{"formula": "baddeleyite (ZrO2)", "case": "Tc-on-Zr substitution, total magnetic moment 2 μB for q = +1 and 3 μB for q = 0", "xc": "DD-r2SCAN", "remark": "the host also self-traps holes; from an extrapolated curve; such barriers missed their lab check, and real ones can be far lower", "classical capture barrier from the configuration-coordinate curves (hole capture at charge 0) [eV]": 0.21}